Within a mean-field microkinetic model on rev-vdW-DF2 (worse than guessing on published processes), thermal ALD of MoSi2 on Si-terminated tetragonal MoSi2(112) from Mo(N(CH3)2)4, then Si2Cl6, then H2 (doses: 10 Pa for 2 s then 100 Pa for 10 s then 100 Pa for 10 s, with 5 s purges) (remark: this model missed its lab check; growth from the precursor alone may be false; the model has no sink for the precursor's carbon, so any that stays limits growth; unlimited, CVD-like growth from an endless supply of gas, off the film's composition, with solid Mo2C favoured) is found to have a net growth per cycle (GPC) of Mo at 200 °C of 2.2 atoms/nm², a net growth per cycle (GPC) of Si at 200 °C of 0.00 atoms/nm², a net growth per cycle (GPC) of Mo at 300 °C of 150 atoms/nm², a net growth per cycle (GPC) of Si at 300 °C of 0.015 atoms/nm², a net growth per cycle (GPC) of Mo at 400 °C of 2900 atoms/nm² and a net growth per cycle (GPC) of Si at 400 °C of 0.74 atoms/nm². CH3C(CH3)O adsorbed on Si-terminated C54-TiSi2(111) was studied in optB88-vdW//rev-vdW-DF2 (remark: the same calculation in rev-vdW-DF2 missed its lab check), where its adsorption energy ΔE_ads (exothermic negative) equals -1.22 eV and its ΔE_form with CH4, H2O and H2 gases as the energy reference equals 1.59 eV. Within HSE06 hybrid DFT, gold at a substitutional site in silicon-I (charge +1, spin 1, about Cs symmetry, nucleus: Si with 3 Si at 2.33 to 2.38 Å and 1 Au at 2.44 Å, 2.44 Å from the atom with the most spin, mean of 2 alike) (remark: the ground state is unsure; the isotropic part lacks core polarization) is found to have a weakest principal silicon-29 hyperfine coupling of -17.6 MHz, a ²⁹Si A-tensor principal component of second-largest magnitude of -18.8 MHz and a silicon-29 hyperfine interaction along the principal axis of strongest coupling of -59.7 MHz. GaMe3 adsorbed on bare α-Al2O3(0001) (coverage 0.73 per nm², reacted: split into GaCH3 (on O) and 2 × CH3 (on Al), 2 Ga-C bonds opened) was studied in rev-vdW-DF2//r2SCAN+rVV10 (remark: not checked against measurements; other products may be lower), where its reactive adsorption energy from the gas (negative if exothermic) equals -2.70 eV. Within r2SCAN meta-GGA, an O atom (bonded to 2 In and 2 Zn; 3.78 Å from the defect) at interstitial H (charge -1; as a hydroxyl; nearest metals Zn at 2.5 Å, In at 2.7 Å, In at 2.9 Å, Zn at 3.0 Å and In at 3.4 Å) in reduced-density amorphous InGaZnO4 (ρ = 5.24 g cm⁻³) (remark: not checked against measurements; a learned potential made the glass; the structure isn't a minimum in HSE06; it may ionize in a larger cell; metals trap two of the electrons, and in HSE06 such forms are almost never as stable as charge +1; without the cell's charged background, about 0.2 eV higher per unit of positive charge; with the core hole its sign may differ) is found to have an initial-state chemical shift of the O 1s binding energy from its mean in the defect-free film of -0.35 eV and an initial-state chemical shift of the O 1s XPS binding energy from the same atom's defect-free value of -0.06 eV. La on Ti's site in a stack of orthorhombic Hf0.5Zr0.5O2 between TiN(111) electrodes with 5.6 more O per nm² (in the electrode's outer plane at interface 1, at a site bonded to 3 N + 3 O, 6.3×10¹³ per cm²) was studied in LAK (remark: one site in one model; not checked against measurements), where its ΔE_f at the electrode Fermi energy (reference states: dhcp-La, hcp-Ti) equals 2.89 eV. Within DFT (PBEsol), N on O's site in a stack of amorphous SiO2 between TiN(001) electrodes with 1.7 more O per nm² (1.9 Å from the electrode's outer plane at interface 1, at a site bonded to 2 Si + 1 Ti, 8.6×10¹³ per cm²) (remark: one site in one model; only its sign was checked against measurements) is found to have a change in the barrier to electrons at the gate electrode (positive when the effective work function goes up) of 0.20 eV. the gas-phase ion-pair formation e⁻ + Ti(NMe2)(OH)3 → Ti(NMe2)(OH)2⁺ + OH⁻ + e⁻ was studied in r2SCAN-D4//ωB97X-D3(BJ) (remark: not checked against measurements), where its 0 K thermochemical threshold energy equals 9.43 eV. Cl-atom loss on electron ionization of gaseous AlFCl (products: AlF⁺ + Cl + 2 e⁻) was studied in B2GP-PLYP-D3(BJ)//ωB97X-D3(BJ) (remark: not checked against measurements), where its 0 K thermochemical threshold energy equals 12.46 eV. A Zn atom (bonded to 4 O at 1.87 to 2.16 Å) in amorphous In-Ga-Zn oxide (In:Ga:Zn = 2:1:2) (defect-free, quenched sample 2) was studied in HSE06 on r2SCAN geometries (remark: such values missed their lab check; a learned potential made the glass), where its ⁶⁷Zn NMR quadrupolar coupling parameter C_Q equals 33.9 MHz. Within r2SCAN ΔSCF on r2SCAN+rVV10 geometries, a surface Al atom (bonded to 6 Ni and 4 Al, and to C of the adsorbate; level with the adsorbate-free surface's top heavy atom; one of 2 alike) beside intact adsorbed CF on clean NiAl(110) slab (adsorbate coverage of 1.08 per nm²) (remark: its lab check passed, but had no case like this; at best metastable, as a reacted form is lower) is found to have an Al 2p3/2 chemical shift referenced to the substrate's own Al 2p3/2 line of 0.10 eV, an initial-state term of ΔE_B(Al 2p3/2) relative to the substrate line of 0.29 eV and a core-hole screening contribution to the Al 2p3/2 BE shift relative to the substrate signal of -0.19 eV. an isolated pair of neutral Sr and Ir atoms (lowest electronic state found, classical scattering by the repulsive part of the potential, by centre-of-mass energy) was studied in scalar-relativistic LDA (remark: not checked against measurements), where its transport cross-section σ_tr at E = 100 eV equals 4.83 Å², its transport cross-section σ_tr at E = 300 eV equals 3.25 Å², its transport cross-section σ_tr at E = 1000 eV equals 1.90 Å² and its transport cross-section σ_tr at E = 3000 eV equals 1.05 Å².